When FrUTaO$_6$ (P2/c) (temperature: 300) is calculated with Boltzmann equation in PBEsol, the PBEsol-BTE ⟨κ$_{lat}$⟩ at 300 K is 1.29 W/(m K), the lattice thermal conductivity along the least conductive direction at 300 K (BTE, PBEsol) is 1.24 W/(m K), the lattice thermal conductivity anisotropy κ$_{max}$/κ$_{min}$ at 300 K (PBEsol, BTE) is 1.08, the phonon ⟨Γ/ω⟩ at 300 K (PBEsol, BTE) is 5.9 % and the ratio of off-diagonal to total phonon thermal conductivity at 300 K in a PBEsol BTE calculation is 47 %.